DFT results

Q: What does rev-vdW-DF2 give for the band of the symmetric Mo-Cl stretch of Cl bonded to Mo (mixed with the motion of the slab's own bonds; one mode per cell) at the reacting site before the step O-MoCl4* + H2O → O-MoCl3(OH)* + HCl (earlier: MoCl5 binds at O-H and loses Cl as HCl) on hydroxylated α-Al2O3(0001), with 15.3 bridging OH per nm² (1.4 nm² cell) (remark: such values missed their lab check in r2SCAN+rVV10; less sure, as it couples to atoms that were held)?
A: The harmonic frequency ω is 348 1/cm.

Task: estimate the HSE result for a sodium atom occupying an aluminum lattice site (NaAl) in AlN (aluminum nitride) (charge +2, spin 1, about C3v symmetry, nucleus: Al with 4 N at 1.86 to 1.89 Å, 1.89 Å from the atom with the most spin, mean of 6 alike) (remark: the ground state is unsure; may be spin-contaminated; the isotropic part lacks core polarization).
Answer: isotropic ²⁷Al HFCC -14.5 MHz and ²⁷Al anisotropic hyperfine constant b (A∥ = a + 2b) 0.60 MHz

Task: estimate the rev-vdW-DF2 result for SiH3SiH2 adsorbed on Si-terminated CoSi2(111) precovered with 2.7 (Cp) per nm² (1.49 nm² cell) (remark: the layer rearranges into a higher form than its reference, and a lower one may exist; the search may have missed a lower arrangement of the layer).
Answer: net charge of the adsorbed species by Bader analysis -0.14 e, Δφ on adsorption 0.49 eV and maximum harmonic vibrational wavenumber of the adsorbate 2155 1/cm

Q: What does DD-r2SCAN give for the zirconium–hydrogen complex (Zr_Ga–H_i) in β-Ga2O3 (most stable geometry for each charge state) (remark: not checked against measurements)?
A: The V_rel (q = 0) is 12.4 Å3, the slope of the defect formation energy versus biaxial strain in the (001) plane (tensile positive) for charge state 0 is -262 meV/% and the strain coefficient of the formation energy for uniaxial stress along [100], tension positive, charge state q = 0 is -75 meV/%.

Task: estimate the BEEF-vdW on rev-vdW-DF2 geometries result for an ordered monolayer of the phosphonic acid C18H39O3P (R-PO(OH)2 → RPO3* + H2, R = octadecyl) on adsorbate-free Ta(110) surface (remark: this kind of calculation missed its lab check).
Answer: surface density that minimises the energy per adsorbed molecule (3.72, 4.35 and 5.21 compared) 3.72 molecules/nm²

Q: What does r²SCAN give for a magnesium atom occupying a germanium lattice site (MgGe) in hexagonal GeO2 (total magnetic moment 1 μB for q = +1 and 0 μB for q = 0) (remark: it has rearranged away from the named sites; the same atoms are lower as another defect; this method missed its lab check)?
A: The donor level (+/0) above E_v is 0.79 eV and the donor level (+/0) below E_c is 3.43 eV.

Task: estimate the optB86b-vdW result for a bilayer of PtSSe (S-Pt-Se from the bottom) midway between AbC AbC and AbC BcA stacking (sites lettered from the bottom, anions in capitals) (remark: not checked against measurements; sensitive to the choice of valence shells).
Answer: bilayer energy minus that of the AbC AbC stacking sequence 55.29 meV per unit cell and interlayer distance between facing atomic planes 3.003 angstrom

Q: What does r²SCAN give for Si on Mo's site in MoP in P-6m2 (rich limits set by the pure elements or spontaneous vacancies, ignoring other compounds) (remark: not checked against measurements)?
A: The defect formation energy of dissolved Si, Mo-rich chemical potentials, bulk Si reference is 4.17 eV and the defect formation energy of dissolved Si, P-rich chemical potentials, bulk Si reference is 2.76 eV.

Task: estimate the transition-state theory on HSE06-D3(BJ)//r2SCAN+rVV10 with a ωB97M-V cluster correction result for the reaction O-H* + SiH3Cl → O-SiH3* + HCl (first ligand exchange) on α-cristobalite SiO2(101) with 4.9 single silanols per nm² (1.63 nm² cell) (remark: r2SCAN+rVV10 missed its lab check on barriers).
Answer: log10 of the barrier-crossing rate in s⁻¹ per vacant site from the gas phase at 100 °C and 1 Torr -5.0, log10 of the barrier-crossing rate in s⁻¹ per vacant site from the gas phase at 200 °C and 1 Torr -3.7, log10 of the barrier-crossing rate in s⁻¹ per vacant site from the gas phase at 300 °C and 1 Torr -2.8, log10 of the barrier-crossing rate in s⁻¹ per vacant site from the gas phase at 400 °C and 1 Torr -2.2, decadic logarithm of the unimolecular rate constant (s⁻¹) for reaction of the adsorbed complex at 100 °C 0.7 and decadic logarithm of the unimolecular rate constant (s⁻¹) for reaction of the adsorbed complex at 200 °C 3.0

Q: What does LC-ωPBE-D3(BJ)/SMD//B3LYP-D4 give for Ga-O bond breaking by NH3(aq) in Ga2O3 modeled as a Ga(OH)2(H2O)-OGa(OH)2(H2O) cluster (extra explicit waters: 3, etchant: 1 M, path: new group binds to the metal first) (remark: this method missed its lab check; includes the metal's uptake of water; the metal may hold too few waters; forms with a further bridge, which can be much lower, were left out)?
A: The ΔG_TS2 relative to the free reactants (Ga-O breaking, T = 25 °C) is 5.8 kJ/mol.

Task: estimate the r2SCAN+rVV10 result for Hf0.5Zr0.5O2 (polar orthorhombic, No. 29) doped with La and W on 12.5% and 6.25% of the cation sites respectively (stress-free, Hf13Zr13La4W2O64 SQS supercell, one configuration).
Answer: Q_Bader(La), mean 2.15 e

Q: What does LAK on r2SCAN geometries give for an O atom (bonded to 1 In and 2 Ga; 2.90 Å from the defect) at an O vacancy (charge +2; the missing O was bonded to 1 In and 2 Ga; nearest metals Ga at 1.7 Å, In at 2.3 Å, Ga at 2.9 Å, Ga at 3.0 Å and In at 3.5 Å) in amorphous mixed oxide of indium, gallium and zinc in the atomic proportions 3:2:1 (remark: such values missed their lab check; a learned potential made the glass)?
A: The ¹⁷O quadrupole coupling C_Q (eQV_zz/h) is 4.76 MHz.

Task: estimate the r²SCAN result for defect complex of an oxygen vacancy and an added fluorine atom near the a-HfO2/a-Al2O3 heterointerface (at a depth of 5.0 Å in amorphous Al2O3 from interface 1) (remark: one site in one model; shallow levels aren't counted).
Answer: most stable charge state over the full E_F range of the a-HfO2 bandgap 1 e

Q: What does r2SCAN on PBEsol geometries give for a random distribution of Pd on the Ni sublattice of NiSi (nickel silicide) in Pnma, no. 62 (concentration 6% on the nickel sublattice, 3.1 per 100 sites overall)?
A: The approximate Ni share of the projected DOS at the Fermi level is 77 %, the approximate Si share of the projected DOS at the Fermi level is 19 % and the approximate Pd share of the projected DOS at the Fermi level is 3 %.

Q: What does r2SCAN+rVV10//rev-vdW-DF2 give for the reaction Al(C2H5)3Cl* + ZrCpCl2* → Zr(C2H5)CpCl2* + Al(C2H5)2Cl* on Al-terminated D023-ZrAl3(110) (remark: the same calculation in rev-vdW-DF2 missed its lab check; further bonds break past the saddle)?
A: The E_a relative to separately adsorbed reactants is 1.39 eV.

Task: estimate the r²SCAN result for sodium diffusion by exchange with a vacancy in IrO2 (iridium oxide) in P42/mnm, no. 136 (substitutional on the Ir site, paired with V_Ir) (remark: not checked against measurements; a structure wasn't relaxed in its final electronic state; a saddle isn't fully relaxed; activation energies built on it missed their lab check).
Answer: migration energy along [1-10] 4.02 eV, upper bound on E_m for in-plane migration in (1-10) 4.38 eV, upper-bound activation energy for migration in three dimensions 4.76 eV and highest transition-state energy among the impurity hops, referenced to the ground-state impurity–vacancy complex 1.60 eV

Q: What does HSE06 ΔSCF give for a Si atom (bonded to 1 P at 2.26 Å and 3 Si at 2.36 to 2.39 Å; bonded to the added P; 2.1 Å into the Si from the interface) at a Si dangling bond (backed by three Si, a centre of the Pb family) with P in place of the Si (charge 0; 0.9 Å into the Si from the interface) in a stack of Si4O5N2 on (001) silicon (remark: atoms' shifts narrowly missed their lab check; one small model of the interface; the frozen core made Si's shifts 12% too large in test molecules)?
A: The Si 2p CLS vs. the same atom with the defect absent is 0.44 eV.

Q: What does transition-state theory with Eckart tunneling on ωB97M-V//ωB97X-D3(BJ) give for the protonolysis reaction B(CH3)3(g) + N2H4(g) → B(CH3)2(NHNH2)(g) + CH4(g) (remark: this method missed its lab check on rates)?
A: The log10 of the high-pressure-limit rate constant (cm³ molecule⁻¹ s⁻¹) at 100 °C is -26.5, the log10 of the high-pressure-limit rate constant (cm³ molecule⁻¹ s⁻¹) at 200 °C is -24.1, the log10 of the high-pressure-limit rate constant (cm³ molecule⁻¹ s⁻¹) at 300 °C is -22.4 and the log10 of the high-pressure-limit rate constant (cm³ molecule⁻¹ s⁻¹) at 400 °C is -21.1.

Q: What does r²SCAN give for the oxygen self-interstitial (O_i) in cubic Y2O3 in Ia-3, no. 206 (total magnetic moment 0 μB for q = +2 and 1 μB for q = +1) (remark: one charge would lose its carrier to a band; the host also self-traps holes; such energies were too low in their lab check)?
A: The vertical optical transition energy for hole ionization at q = +2 is 3.38 eV.

Q: What does HSE give for a nickel atom occupying a titanium lattice site (NiTi) in anatase TiO2 (charge +2, spin 1, about C2 symmetry, nucleus: O with 3 Ti at 1.91 to 2.00 Å, 2.72 Å from the atom with the most spin, mean of 2 alike) (remark: a lower, rearranged state exists)?
A: The smallest-magnitude principal value of the ¹⁷O hyperfine tensor is -0.74 MHz, the ¹⁷O A-tensor eigenvalue of intermediate magnitude is -0.82 MHz, the largest-magnitude principal value of the ¹⁷O hyperfine tensor is -10.1 MHz and the core contribution to the ¹⁷O Fermi contact term is 2.52 MHz.

Q: What does RPBE at r2SCAN's lattice give for the beryllium–fluorine complex (Be_Ga–F_i) in GaN (gallium nitride) (defect charge -1, Cs point symmetry)?
A: The beryllium–fluorine bond distance in the defect center is 1.557 angstrom.

Task: estimate the r²SCAN result for substitutional Sn on the W site in amorphous WSi2 (averaged over sites) (remark: not checked against measurements; a learned potential made the glass; some hops differ from the host atom's; only 2 sites gave a value; sites were chosen for an easy hop of the host's atom).
Answer: vacancy binding energy, E_b, with a neighbouring W vacancy (positive if attractive) 0.70 eV and ΔE_a vs W self-diffusion, vacancy hop (barrier difference − binding) -1.87 eV

Task: estimate the r2SCAN+rVV10 on rescaled rev-vdW-DF2 geometries result for Ga_Sc in ScSi(010) (Sc termination, depth 4.8 Å) (axes c < a < b) (remark: the same calculation in rev-vdW-DF2 missed its lab check on pure metals; run without spin, though it may be magnetic).
Answer: ΔE for host + GaH3(g) → host with Ga in place of one Sc + 3/2 H2(g) + Sc(s) 1.61 eV

Task: estimate the r2SCAN+rVV10 result for a top La atom (originally bonded to 8 Cl) carrying 3 OiPr (the surface has 3 Cl fewer) on LaCl3 (10-10) surface (surface area of 1.96 nm² per cell).
Answer: q_Bader(La) 2.19 e, total ligand charge by Bader partitioning -2.09 e, Δz of the La atom (positive outward) 0.04 angstrom, shortest La-surface bond distance, d_min 2.92 angstrom and number of remaining La–surface bonds 5

Task: estimate the RPBE//rev-vdW-DF2 result for CH3OH* dissociation to CH3* + OH* on Rh(111) with 1.3 acac/nm² preadsorbed (1.57 nm² cell, acac: acetylacetonate) (remark: the clean surface's cell may differ in width).
Answer: transition-state destabilization relative to the clean surface, both energies referenced to the gas (positive = less stable) 0.05 eV

Q: What does r²SCAN give for H_i in the interface region of HfO2 on Ga-terminated GaAs(001) (2.5 Å into the GaAs from interface 2, the lower cation-terminated (001) face of GaAs against HfO2, bonded to 1 As at charge +1, bonded to 1 Ga at charge -1) (remark: one site in one model; its depth differs with its charge; the same calculation in HSE06 missed its lab check)?
A: The thermodynamic charge transition level ε(+1/-1) referenced to the GaAs valence band maximum is 0.73 eV.

Task: estimate the r2SCAN on r2SCAN+rVV10 geometries result for the reaction Si-N + H2 → Si-H + H-N of one molecule with one Si-N bond in a-Si4O5N2 (cleavage of one 1.8 Å bond selected for a low-lying TS, attacked Si coordinated to 3 N and 1 O, departing N to 3 Si at 88° and 129° relative to the cleaved bond) (remark: not checked against measurements; a learned potential made the glass).
Answer: pre-reactive complex energy relative to the separated reactants (free molecule and empty glass) -0.03 eV

Q: What does RPBE on rescaled r2SCAN geometries give for a pair of substitutional Ru and Ti atoms on the Cu sublattice of Cu in Fm-3m, no. 225 (supercell, N_sites = 108) (remark: not checked against measurements; the interaction reaches far, so further shells and periodic images may matter; only an order of magnitude, with no vibrational entropy)?
A: The log10 of the equilibrium association constant K = [XY]/([X][Y]) in dilute solution at 100 °C (pair and free-solute concentrations per host atom) is 12.0 and the log10 of the equilibrium association constant K = [XY]/([X][Y]) in dilute solution at 400 °C (pair and free-solute concentrations per host atom) is 7.1.

Task: estimate the rev-vdW-DF2//r2SCAN+rVV10 result for the reaction N-ZrCl2(NH2)* + NH3 → N-ZrCl(NH2)2* + HCl (co-reactant's ligand exchange; following N-H* + ZrCl4 → N-ZrCl3* + HCl and then N-ZrCl3* + NH3 → N-ZrCl2(NH2)* + HCl; the grafted Zr is bonded to one N and three NH2 of the surface) on (0001) face of β-Si3N4 bearing 6.0 NH2 and 6.0 NH per 100 Å² (in-plane supercell area of 1.50 nm²) (remark: r2SCAN+rVV10 missed its lab check on barriers).
Answer: barrier height ΔE‡ referenced to the adsorbed reactant state 0.97 eV, ΔE‡ relative to separated reactants 0.51 eV, reverse barrier height measured from the adsorbed product state 0.90 eV and overall E_a (max. rise from any state to a later state, incl. desorption) 1.76 eV

Task: estimate the r2SCAN ΔSCF on r2SCAN+rVV10 geometries result for an I atom (bonded to Hf, and to 2 Zr of the surface) of intact adsorbed HfI4 on clean monoclinic ZrO2(-111) surface (θ = 0.75 nm⁻²) (remark: its lab check passed, but had no case like this).
Answer: BE(I 3d5/2) relative to E_vac of the surface prior to adsorption (single-line experimental calibration) 624.45 eV

Q: What does r2SCAN+rVV10 give for the reaction O-H* + InMe2(OiPr) → O-InMe(OiPr)* + CH4 (first ligand exchange) on hydroxylated (111) surface of bixbyite-type In2O3, bearing 3.4 bridging OH groups per square nanometre (A = 1.78 nm² per surface cell) (remark: this method missed its lab check on barriers)?
A: The forward reaction barrier from the adsorbed state is 1.54 eV, the apparent activation energy (TS relative to the separated reactants) is -1.25 eV and the reverse reaction barrier relative to the adsorbed product state is 1.38 eV.

Task: estimate the rev-vdW-DF2 on r2SCAN+rVV10 geometries result for one N2 molecule in a-Zr2Al2O7 (energetically preferred site in one glass model, centered 2.51 Å from the nearest atom of the unperturbed network, closest approach N–Al at 2.16 Å) (remark: not checked against measurements; a learned potential made the glass; for the intact gas, which may also react with the glass).
Answer: solution energy E_sol (gas-phase reference, negative = bound) 1.04 eV